Calculated properties

crystal  symmetry  system  functional  remark  result
β-Si3N4(0001) with 6.0 NH2 and 6.0 NH per nm²  -  band of the C-C stretch of CH3 bonded to C (mixed with the N-C stretch of CH3 bonded to N; the higher in wavenumber of 2 such; 2 modes per cell) at the reacting site before the step N-Hf(NH2)(NEtMe)2* + NH3 → N-Hf(NH2)2(NEtMe)* + HNEtMe (earlier: Hf(NEtMe)4 binds at N-H and loses NEtMe as HNEtMe, then NH3 replaces the grafted group's NEtMe with NH2, releasing HNEtMe), 1.5 nm² cell  GGA-PBEsol  such values missed their lab check in r2SCAN+rVV10  mean harmonic wavenumber weighted by IR intensity 1037 1/cm
α-cristobalite SiO2(101) with 4.9 single silanols per nm²  -  gain peak (mostly the O-H stretch of weakly hydrogen-bonded OH bonded to Si) in the infrared difference spectrum (after less before, reacting groups only, field normal to the surface, 20 cm-1 line width) of the step O-SiMe3* + Al2Me6 → O-Al2Me5* + SiMe4 (earlier: SiMe3(NMe2) binds at O-H and loses NMe2 as HNMe2), 1.6 nm² cell  r²SCAN+rVV10  such values missed their lab check in r2SCAN+rVV10; the product may have lower forms  harmonic wavenumber 3713 1/cm
InGaZnO4 (amorphous, surface OH: 6.9 nm⁻²)  -  band of the skeletal bend at Al bonded to four O (mixed with the Ga-O stretch of O bonded to Al, Ga and Zn; the higher in wavenumber of 2 such; one mode per cell) at the reacting site after the step O-AlMe(OiPr)* + H2O → O-Al(OH)(OiPr)* + CH4 (earlier: AlMe2(OiPr) monomer binds at O-H and loses Me as CH4), 1.2 nm² cell  GGA-PBEsol  such values missed their lab check in r2SCAN+rVV10; one small patch, and a learned potential made the glass; the product may have lower forms; less sure, as it couples to atoms that were held  harmonic wavenumber 514 1/cm
bare Ru(0001)  -  band of the skeletal bend at C bonded to two C, O and Ru (mixed with the skeletal bend at C bonded to two C and O; the 3rd highest in wavenumber of 4 such; one mode per cell) at the reacting site after the step Cu(acac)2 → Cu(acac)* + acac*, 1.0 nm² cell  r²SCAN+rVV10  such values missed their lab check in r2SCAN+rVV10; the product may have lower forms  harmonic wavenumber 430 1/cm; harmonic wavenumber after deuteration (H → D) 402 1/cm
bixbyite In2O3  No. 206  C–Ga complex (C_O–Ga_In), charge +4, C1 symmetry, further mode above the host's phonon bands: the 5th highest of 5 calculated, largest on an O with 1 Ga and 3 In as neighbours  r²SCAN  the defect has a further local mode, which wasn't calculated  harmonic wavenumber 644 1/cm
GaN  -  Fe–Si complex (Fe_Ga–Si_Ga), charge 0, C1 symmetry, local vibrational mode: the 7th highest of 8, in a phonon gap  r²SCAN  its lab check passed, but had no case like this  harmonic wavenumber 396 1/cm; harmonic frequency with the defect's ²⁸Si replaced by ³⁰Si 391 1/cm
(2×1)-reconstructed Si(100) surface with each dimer atom capped by a single H  -  band of the C-C stretch of CH3 bonded to C (mixed with the N-C stretch of CH3 bonded to N; N-C stretch of CH2 bonded to C and N; the 2nd highest in wavenumber of 3 such; one mode per cell) at the reacting site after the step Si-H* + Hf(NEtMe)4 → Si-Hf(NEtMe)3* + HNEtMe, 1.2 nm² cell  rev-vdW-DF2  the product may have lower forms  harmonic wavenumber 983 1/cm
bare Ir(111) surface  -  band of the bend of CH bonded to two C and Pt (mixed with the bend of CH bonded to two C and Ir; C-C stretch of CH bonded to two C and Pt; the 2nd highest in wavenumber of 4 such; one mode per cell) at the reacting site after the step Pt(MeCp)Me3 → Pt(MeCp)Me2* + Me*, 1.0 nm² cell  r²SCAN+rVV10  such values missed their lab check in r2SCAN+rVV10; other bonds also changed, which the equation doesn't show; the product may have lower forms  harmonic wavenumber 1071 1/cm; harmonic wavenumber after deuteration (H → D) 766 1/cm
Ge  -  Al–N complex (Al_Ge–N_Ge), at the measured lattice, charge -2, Cs symmetry, local vibrational mode: the 3rd highest of 5  HSE  the cell may be too small  harmonic vibrational frequency (64-site supercell, single k-point) 351 1/cm
fluorinated hexagonal La2O3(0001), with 15.0 F per nm²  -  band of the La-F stretch of F bonded to three La (mixed with the symmetric La-F stretch of F bonded to two La; antisymmetric La-F stretch of F bonded to three La; one mode per cell), 1.2 nm² cell  rev-vdW-DF2  such values missed their lab check in r2SCAN+rVV10; one of several forms of this termination; less sure, as it couples to atoms that were held  harmonic wavenumber 349 1/cm
AlN  -  Sc–N complex (Sc_Al–N_i), charge -3, Cs symmetry, local vibrational mode: the 2nd highest of 3, mostly of atoms other than the defect's N  HSE06 at r²SCAN's lattice  -  harmonic vibrational frequency (72-site supercell, single k-point) 1049 1/cm
hydroxylated (-111) face of monoclinic-phase HfO2 with singly coordinated OH at 2.3 nm⁻² and bridging OH at 2.3 nm⁻²  -  band of the antisymmetric Hf-O stretch of O bonded to three Hf and Mo (mixed with the Hf-O stretch of O bonded to Hf and Mo; Mo-O stretch of O bonded to three Hf and Mo; one mode per cell) at the reacting site before the step O-MoO2Cl* + H2O → O-MoO2(OH)* + HCl (earlier: MoO2Cl2 binds at O-H and loses Cl as HCl), 1.3 nm² cell  GGA-PBEsol  such values missed their lab check in r2SCAN+rVV10; less sure, as it couples to atoms that were held  harmonic wavenumber 523 1/cm
bare Cu(100) surface  -  band of the symmetric Si-C stretch of CH3 bonded to Si (one mode per cell) at the reacting site after the step SiMe3(NMe2) → SiMe3* + NMe2*, 1.0 nm² cell  r²SCAN+rVV10  such values missed their lab check in r2SCAN+rVV10; the product may have lower forms  harmonic wavenumber 603 1/cm; harmonic wavenumber after deuteration (H → D) 550 1/cm
hydroxylated (-111) surface of monoclinic ZrO2 with 4.5 bridging OH groups per nm²  -  band of the Hf-Cl stretch of Cl bonded to Hf (one mode per cell) at the reacting site before the step O-H* + O-HfCl3* → (O)2HfCl2* + HCl (earlier: HfCl4 binds at O-H and loses Cl as HCl), 1.3 nm² cell  r²SCAN+rVV10  such values missed their lab check in r2SCAN+rVV10; less sure, as it couples to atoms that were held  harmonic wavenumber 343 1/cm; harmonic wavenumber after deuteration (H → D) 341 1/cm
zinc-blende Si0.5Ge0.5  -  B–P complex (B_Ge–P_Si), an ordered alloy, charge 0, C3v symmetry, local vibrational mode: the 3rd highest of 5, 2-fold degenerate, in a phonon gap  r²SCAN  its lab check passed, but had no case like this  harmonic wavenumber 326 1/cm; harmonic vibrational frequency (64-site supercell, single k-point) 329 1/cm
MgO  Fm-3m  Na on Mg's site next to interstitial H, charge 0, Cs symmetry, local vibrational mode: the highest of 3, mainly a stretch of O-H  PBEsol at r²SCAN's lattice  -  harmonic wavenumber 3394 1/cm